orthorhombic Al5AsSb4 (Imm2, orthorhombic), at 2 GPa; r²SCAN; longest center-to-vertex distance in the Sb coordination polyhedron 2.651 Å; change in cell volume -3.119 %